Simulation summary

## aminated monoclinic HfO2(001), with 3.8 bridging NH2 and 3.8 bridging OH per nm², reaction O-H* + HfCl4 → O-HfCl3* + HCl at a full inhibitor layer of butanethiol (bound by BuSH + NH2* → C4H9S* + NH3; 3.8 per nm²), 1.06 nm² cell
HSE06-D3(BJ)//r2SCAN+rVV10 results
remark: not checked against measurements; other bonds change too; the slab has a lower form
ΔE_rxn (separated reactants → separated products): -0.25 eV